DFT results

## Cu1 Pt12 Sn3 (P4/mmm)
r2SCAN results
width of hyperbolic range: 0.00 eV
mean interband ε2 from 800 to 2500 nm: 37

## Ge3 Ir1 Y4 (Pmm2)
r2SCAN results
width of hyperbolic range: 0.00 eV
mean interband ε2 from 800 to 2500 nm: 33